Q: What does MACE-MPA-0 (machine-learned potential) give for AgCu₂I₄ (space group P4̄2m, no. 111) (remark: without LO-TO splitting)?
A: The highest zone-center phonon frequency is 140 cm-1.

Task: estimate the DFT-PBEsol result for Au₂TiF₆ (space group P3̄1m, no. 162) (remark: doubtful).
Answer: volume 13.8 Å³/atom

Task: estimate the DFT-PBEsol result for AgAu₄InSn₂ (space group Pmm2, no. 25).
Answer: volume 19.6 Å³/atom

Task: estimate the SCAN result for CaPbMo₂O₈ (space group I4̄, no. 82).
Answer: onset of strong absorption (10 per μm) 3.330 eV, reflectance at 589 nm 16.97 %, refractive index at 589 nm 2.401, extinction coefficient at 589 nm 0.000, refractive index at 193 nm 2.264 and extinction coefficient at 193 nm 0.857

Q: What does DFT (LDA) give for Pt₄NiHg (space group P4/mmm, no. 123) (cell parameters taken from Pt₄NiZn)?
A: The density of states within about 0.2 eV of the Fermi level is 1.092 states/eV per atom, the spin polarisation near the Fermi level is -0.91 % and the largest spin moment on one atom is 0.273 μB.

Task: estimate the MVS result for C₁₈H₁₂N₄ (space group P1̄, no. 2) (under an applied pressure of 2 GPa).
Answer: mean electron effective mass 0.91 m_e

Task: estimate the DFT-PBEsol result for CoNi₃Se₄ (space group P4̄3m, no. 215) ((110)-plane biaxial strain: -1.5%).
Answer: net magnetic moment 0.16 μB/atom

Task: estimate the hybrid DFT (HSE06) result for HfTi₂C₂ (space group P3m1, no. 156) (under an applied pressure of 10 GPa).
Answer: density of states within about 0.2 eV of the Fermi level 0.204 states/eV per atom